When Cs2LiAgF6 (space group P-3m1) is calculated with r2SCAN meta-GGA, the electron density of states mass is 23 m_e, the effective density of conduction states at 300 K is 2.8e+21 per cm³, the distance to the next conduction band of its spin is 0.00 eV, the distance to the conduction bottom of the other spin is 4.93 eV, the hole mass is 40 m_e and the hole density of states mass is 21 m_e.